Q: What does GGA-PBE give for Zr2Sr2OSe5 [Amm2]?
A: The maximum first-shell bond length around strontium is 3.783 Å.

Q: What does GGA-PBE give for ordered Ba0.5Sr0.5F2 [Pmn21]?
A: The maximum first-shell bond length around strontium is 2.676 Å.

Task: estimate the GGA-PBEsol result for BaSrZr2O6 [Amm2] (-0.75% uniaxial strain along [010]).
Answer: maximum first-shell bond length around strontium 3.214 Å and mean ε_trans 0.212 %

Task: estimate the GGA-PBEsol result for Sn2ZrSr3O9 [Cmmm] (biaxially strained by +1% in the (010) plane).
Answer: maximum first-shell bond length around strontium 2.936 Å and lattice strain perpendicular to the (010) planes -0.710 %

Task: estimate the GGA-PBEsol result for Sr2Cu3O5 [Immm].
Answer: maximum first-shell bond length around strontium 2.706 Å

Q: What does GGA-PBEsol give for InSrGe [Pnma] (uniaxial [100] strain of +3%)?
A: The maximum first-shell bond length around strontium is 3.766 Å and the mean ε_trans is -0.580 %.